First-principles data

formula	system	theory	remark	log10 of the uptake rate on Mo(110) over that on SiO2 (250 °C)
clean molybdenum (110) versus OH-terminated amorphous SiO2 (4.1 OH/nm²)	initial uptake of MoCl5 after the inhibitor 3-hexyne (100 Pa; a full layer wherever it stays), precursor partial pressure 10 Pa	transition-state theory on optB88-vdW//r2SCAN+rVV10 (no better than guessing on published processes)	r2SCAN+rVV10 missed its lab check on sticking probabilities; first steps on ideal surfaces, not a film's selectivity; one patch of a glass that a learned potential made; the slab has a lower form; this approach missed its lab check on selectivity; uptake on Mo(110) is rough; uptake on SiO2 may be too low	-0.8